Calculated properties

| Crystal | System | Functional | Remark | ⟨ε∞⟩ |
|---|---|---|---|---|
| polar Pca2₁ ZrO2 with cation-site fractions of 3.12% Mg and 6.25% Nb | fully relaxed, single Zr29Nb2MgO64 SQS | DFT (LDA) | not checked against measurements | 5.56 |
| polar orthorhombic (Pca21) ZrO2 with N on 6.25% of the anion sites and compensating vacancies on 3.12% of the O sites | stress-free, Zr32O58N4 cell | DFT-HSE06 | not checked against measurements; the polar phase is strongly distorted; a more distorted form of the stress-free polar phase is lower | 4.86 |
| magnesium-doped tetragonal Hf0.5Zr0.5O2 (space group P42/nmc) with Mg on 6.25% of its cation sites and compensating vacancies on 3.12% of its O sites | fully relaxed, single Hf15Zr15Mg2O62 SQS | DFT-PBEsol | not checked against measurements; the tetragonal cell is distorted, and is tetragonal only on average | 5.20 |
| monoclinic HfO2 (P21/c) alloyed with C at 3.12% of the metal sites | fully relaxed, single Hf31CO64 SQS | DFT (LDA) | not checked against measurements | 4.89 |
| W-doped polar orthorhombic (Pca2_1) HfO2 with W on 12.5% of the cation sites and compensating vacancies on 6.25% of the cation sites | fully relaxed, single Hf26W4O64 SQS | DFT-r2SCAN | not checked against measurements | 4.76 |
| tetragonal (P42/nmc) ZrO2 with Y on 6.25% of the cation sites and compensating vacancies on 1.56% of the O sites | clamped to the polar phase's (001) plane at -1% biaxial strain, in its own lowest orientation, one quasi-random Zr30Y2O63 cell | DFT (LDA) | not checked against measurements | 5.49 |
| yttrium and scandium co-doped monoclinic HfO2 (P21/c) on 6.25% and 6.25% of cation sites respectively, with 3.12% of O sites vacant for charge compensation | fully relaxed, single Hf28Y2Sc2O62 SQS | DFT-PBEsol | not checked against measurements | 4.83 |
| tetragonal (P42/nmc) ZrO2 with Ce on 6.25% of the cation sites | clamped to the polar phase's (111) plane at -2% biaxial strain, in its own lowest orientation, one quasi-random Zr30Ce2O64 cell | DFT-PBEsol | not checked against measurements | 5.73 |
| tetragonal Hf0.5Zr0.5O2 in P42/nmc with Ge at 6.25% of the cation sites and uncompensated O vacancies at 3.12% of the O sites | fully relaxed, single Hf15Zr15Ge2O62 SQS | r2SCAN+rVV10 | not checked against measurements; the cell is held, and may deform if free | 5.02 |
| calcium-doped tetragonal ZrO2 (space group P42/nmc) with Ca on 9.38% of its cation sites and compensating vacancies on 4.69% of its O sites | fully relaxed, single Zr29Ca3O61 SQS | DFT-HSE06 | not checked against measurements; the tetragonal cell is distorted, and is tetragonal only on average | 4.54 |
| P42/nmc tetragonal HfO2 containing 25% germanium on the metal sites | fully relaxed, single Hf24Ge8O64 SQS | DFT-PBEsol | not checked against measurements; the tetragonal cell is distorted, and is tetragonal only on average; the cell is held, and may deform if free | 4.99 |
| P21/c HfO2 co-doped with 6.25% Ta on the cation sublattice and 3.12% N on the anion sublattice | fully relaxed, single Hf30Ta2O62N2 SQS | DFT-HSE06 | not checked against measurements | 4.41 |
| monoclinic Hf0.5Zr0.5O2 (P21/c) alloyed with Ge at 9.38% of the metal sites | fully relaxed, single Zr15Hf14Ge3O64 SQS | DFT-HSE06 | not checked against measurements | 4.35 |
| La–Ti co-doped polar o-phase ZrO2 (Pca2_1) with La on 6.25% and Ti on 3.12% of cation sites, compensated by vacancies on 1.56% of O sites | fully relaxed, single Zr29La2TiO63 SQS | DFT (LDA) | not checked against measurements | 5.52 |
| vacancy-compensated Ni-doped ZrO2 (monoclinic, P21/c) with 3.12% Ni on cation sites and 1.56% vacancies on O sites | fully relaxed, single Zr31NiO63 SQS | r2SCAN+rVV10 | not checked against measurements | 4.86 |
| P21/c-phase HfO2 doped with molybdenum (6.25% of cation sites), charge-balanced by cation vacancies (3.12% of cation sites) | fully relaxed, single Hf29Mo2O64 SQS | DFT-r2SCAN | not checked against measurements | 4.75 |